Computed values

formula & system & functional & direction-independent on-site spring constant k of rhenium [eV/Å²] \\
\hline
MgO & Re substitutional on Mg (Re$_\text{Mg}$), charge -1 & DFT (PBEsol) & 23.9 \\